Relaxed structures from a DFT study of one Ca atom on free-standing monolayer 1T-PtSe2 with two Se vacancies, one in each face and as close as they can be

They can include metastable forms and reference structures, such as a clean host or a free molecule. Learned potentials proposed many of the starting structures, and made any amorphous part.

A slab (CaPt16Se30), relaxed in r2SCAN+rVV10:
47
Lattice="14.737 0 0 -7.3685 12.7626 0 0 0 17" pbc="T T F"
Se -4.618 12.231 6.925
Se 0.823 2.431 7.019
Se 4.673 2.708 7.018
Se 2.72 5.74 7.042
Se 10.134 5.816 7.05
Se -2.766 9.032 6.963
Se 0.916 9.024 6.978
Se 4.647 9.112 7.024
Se 8.231 9.184 7.042
Se -0.903 12.243 6.999
Se 2.805 12.257 7.028
Se 8.315 2.68 7.073
Se -0.928 5.787 7.074
Se 6.41 5.873 7.104
Se 12.089 2.599 7.162
Pt 13.769 0.891 7.872
Pt 2.748 1.487 8.268
Pt -0.931 7.965 8.315
Pt 2.758 7.955 8.299
Pt 10.096 8.032 8.293
Pt -2.78 11.165 8.266
Pt 0.94 11.162 8.314
Pt -6.465 11.432 8.309
Pt 6.449 1.593 8.361
Pt 10.155 1.61 8.392
Pt 0.868 4.707 8.416
Pt -2.763 4.786 8.445
Pt 4.588 4.766 8.411
Pt 8.278 4.807 8.398
Pt 6.461 8.07 8.391
Pt 4.599 11.196 8.408
Se 4.572 0.497 9.622
Se 12.073 0.528 9.618
Se 0.927 6.899 9.632
Se -2.822 6.99 9.643
Se -0.925 10.089 9.631
Se 2.739 10.054 9.626
Se -4.601 10.152 9.619
Se 6.517 10.286 9.648
Se 8.296 0.511 9.673
Se 2.722 3.588 9.718
Se 6.446 3.716 9.723
Se 10.113 3.728 9.734
Se 4.595 6.945 9.678
Se 8.297 6.974 9.685
Ca 0.36 1.725 10.066
Se -0.958 4.201 10.075

A slab (CaPt16Se30), relaxed in r2SCAN+rVV10:
47
Lattice="14.737 0 0 -7.3685 12.7626 0 0 0 17" pbc="T T F"
Se -4.346 12.328 6.859
Se 4.694 2.738 7.02
Se 11.843 2.706 7.035
Se -0.895 12.27 7.028
Se 0.813 2.586 7.097
Se 8.258 2.744 7.095
Se -0.923 5.832 7.099
Se 2.762 5.843 7.098
Se -2.765 8.997 7.143
Se 0.933 9.038 7.072
Se 2.824 12.276 7.094
Se 6.473 5.929 7.217
Se 10.091 5.89 7.196
Se 4.657 9.097 7.216
Se 8.274 9.272 7.722
Ca 7.685 12.21 7.68
Pt 2.766 1.601 8.276
Pt 6.418 1.614 8.4
Pt 10.106 1.627 8.433
Pt 0.909 4.753 8.415
Pt 4.585 4.775 8.445
Pt 11.984 4.766 8.45
Pt -0.891 7.959 8.431
Pt 2.763 7.989 8.432
Pt -2.692 11.178 8.374
Pt 0.934 11.184 8.375
Pt 13.636 1.726 8.485
Pt 8.276 4.805 8.518
Pt 4.537 11.246 8.544
Pt -4.529 7.97 8.608
Pt 6.379 7.984 8.662
Se 4.553 0.545 9.666
Se 8.262 0.534 9.722
Se 2.726 3.62 9.694
Se -0.876 10.113 9.722
Se 11.938 0.593 9.799
Se 6.414 3.706 9.789
Se 10.132 3.72 9.799
Se -0.892 3.825 9.841
Se -2.681 6.861 9.795
Se 0.933 6.891 9.751
Se 4.508 6.855 9.826
Se 2.626 10.054 9.806
Pt 8.286 10.449 9.814
Se 8.299 6.881 9.949
Se -4.136 10.043 10.033
Se 5.983 10.053 10.141

A slab (CaPt16Se30), relaxed in r2SCAN+rVV10:
47
Lattice="14.737 0 0 -7.3685 12.7626 0 0 0 17" pbc="T T F"
Se 1.46 2.689 6.62
Se 4.75 2.715 7.229
Se -4.597 12.106 7.201
Se 11.815 2.642 7.312
Se -0.966 5.896 7.295
Se 2.766 5.863 7.305
Se 10.069 5.858 7.345
Se 8.247 8.923 7.284
Se -2.76 9.024 7.342
Se -0.896 12.22 7.348
Se 8.328 2.639 7.401
Se 6.433 5.86 7.364
Se 0.926 9.049 7.357
Se 4.624 9.126 7.44
Se 2.837 12.22 7.482
Pt -0.564 2.613 7.741
Pt 2.795 1.493 8.36
Pt 0.897 4.797 8.587
Pt 4.579 4.753 8.644
Pt 11.893 4.811 8.635
Pt -6.298 11.052 8.597
Pt -2.766 11.145 8.637
Pt 6.434 1.581 8.677
Pt 8.259 4.786 8.696
Pt -0.928 7.979 8.674
Pt 2.755 7.97 8.686
Pt 6.449 7.989 8.709
Pt 10.109 7.991 8.676
Pt 0.938 11.158 8.711
Pt 10.123 1.576 8.809
Pt 4.6 11.133 8.879
Ca 14.323 0.53 9.533
Se 2.697 3.578 9.822
Se 4.479 0.534 9.9
Se -0.974 3.677 9.863
Se 6.407 3.708 10.004
Se 10.108 3.76 10.041
Se -2.772 6.918 9.992
Se 0.907 6.851 9.957
Se 4.585 6.885 10.008
Se 8.28 6.916 10.023
Se -4.504 10.083 10.044
Se -0.913 10.09 10.038
Se 6.565 10.163 10.027
Se 8.227 0.504 10.064
Se 2.63 10.015 10.121
Se 11.641 0.35 10.38

A slab (CaPt16Se30), relaxed in r2SCAN+rVV10:
47
Lattice="14.737 0 0 -7.3685 12.7626 0 0 0 17" pbc="T T F"
Se 11.802 2.729 6.795
Se 8.239 8.888 6.788
Se 0.88 2.64 6.865
Se 4.619 2.695 6.919
Se -0.938 5.863 6.868
Se 2.766 5.877 6.907
Se 10.119 5.87 6.933
Se -2.787 9.064 6.868
Se 0.932 9.076 6.873
Se 4.645 9.131 6.944
Se -4.676 12.25 6.871
Se -0.923 12.263 6.908
Se 2.838 12.263 6.946
Se 8.295 2.662 6.961
Se 6.43 5.892 6.958
Pt -0.871 1.637 8.212
Pt 2.703 1.594 8.153
Pt 0.904 4.8 8.187
Pt 11.965 4.787 8.214
Pt -0.929 8.002 8.182
Pt 2.775 8.023 8.215
Pt 10.103 8.011 8.213
Pt -6.419 11.228 8.215
Pt -2.789 11.191 8.188
Pt 0.942 11.199 8.215
Pt 6.41 1.613 8.261
Pt 10.14 1.619 8.279
Pt 4.578 4.788 8.259
Pt 8.277 4.806 8.257
Pt 6.446 8.011 8.276
Pt 4.647 11.218 8.311
Se 4.51 0.528 9.546
Se -0.904 3.746 9.525
Se 2.687 3.691 9.546
Se -2.751 6.949 9.539
Se 0.903 6.949 9.525
Se -4.606 10.148 9.523
Se -0.926 10.116 9.524
Se 8.276 0.539 9.583
Se 12.075 0.58 9.564
Se 6.426 3.739 9.593
Se 10.134 3.754 9.578
Se 4.579 6.94 9.582
Se 8.292 6.94 9.576
Se 2.722 10.109 9.567
Se 6.511 10.202 9.565
Ca 0.393 0.25 10.212

A slab (CaPt16Se30), relaxed in r2SCAN+rVV10:
47
Lattice="14.737 0 0 -7.3685 12.7626 0 0 0 17" pbc="T T F"
Se 1.38 2.714 6.861
Se 11.498 2.725 6.968
Se -0.937 5.887 7.052
Pt -0.924 2.318 7.19
Se 4.735 2.714 7.196
Se 2.854 5.912 7.175
Se 10.044 5.907 7.206
Se 8.255 8.943 7.162
Se -2.77 9.048 7.203
Se 0.949 9.062 7.212
Se -4.575 12.175 7.202
Se 8.238 2.655 7.278
Se 6.429 5.879 7.251
Se 4.637 9.148 7.307
Se -0.899 12.234 7.278
Se 2.81 12.223 7.334
Pt 0.984 4.784 8.34
Pt 11.892 4.798 8.394
Pt 2.827 1.521 8.457
Pt -0.913 7.963 8.483
Pt -6.274 11.044 8.516
Pt 6.429 1.583 8.626
Pt 10.053 1.59 8.626
Pt 4.6 4.779 8.57
Pt 8.253 4.809 8.57
Pt -4.621 8.002 8.552
Pt 2.778 7.993 8.555
Pt 6.454 8.016 8.587
Pt -2.743 11.141 8.568
Pt 0.944 11.154 8.601
Pt 4.597 11.167 8.723
Ca -0.322 0.558 9.321
Se -0.912 3.497 9.282
Se 2.706 3.67 9.785
Se 0.891 6.84 9.784
Se -2.728 6.878 9.806
Se 4.539 0.492 9.908
Se 6.43 3.729 9.929
Se 10.127 3.771 9.858
Se 4.6 6.925 9.903
Se 8.286 6.935 9.902
Se -0.894 10.023 9.907
Se 6.549 10.183 9.904
Se 8.258 0.498 9.973
Se 2.668 10.03 9.98
Se -4.48 10.061 9.966
Se 11.708 0.44 10.139

A slab (CaPt16Se30), relaxed in r2SCAN+rVV10:
47
Lattice="14.737 0 0 -7.3685 12.7626 0 0 0 17" pbc="T T F"
Ca 6.941 12.559 6.788
Se 0.824 2.603 7.435
Se 4.615 2.695 7.429
Se -0.955 5.864 7.42
Se 2.758 5.864 7.415
Se -2.798 9.05 7.417
Se 0.911 9.064 7.403
Se -4.742 12.224 7.434
Se -0.939 12.264 7.412
Se 8.263 2.687 7.472
Se 11.945 2.655 7.476
Se 6.434 5.853 7.472
Se 10.088 5.854 7.457
Se 4.651 9.112 7.452
Se 8.239 9.056 7.471
Se 2.83 12.275 7.451
Pt 2.69 1.586 8.687
Pt 0.89 4.795 8.721
Pt -0.941 7.998 8.739
Pt 2.759 8.015 8.738
Pt -2.804 11.185 8.716
Pt 0.927 11.19 8.735
Pt 6.395 1.605 8.781
Pt 10.127 1.612 8.809
Pt 13.756 1.576 8.786
Pt -2.766 4.794 8.784
Pt 4.561 4.78 8.782
Pt 8.266 4.8 8.814
Pt -4.629 8.016 8.782
Pt 6.433 8.002 8.811
Pt 4.635 11.207 8.845
Pt 8.202 11.165 8.786
Se 4.498 0.541 10.05
Se 0.906 6.912 10.038
Se -0.959 10.143 10.033
Se 8.261 0.54 10.087
Se 12.012 0.553 10.128
Se 2.692 3.673 10.053
Se 6.405 3.726 10.123
Se 10.125 3.739 10.129
Se -2.782 6.935 10.063
Se 4.57 6.926 10.091
Se 8.275 6.94 10.129
Se 2.718 10.11 10.077
Se 6.456 10.159 10.135
Se -0.902 3.922 10.212
Se -4.468 10.076 10.199
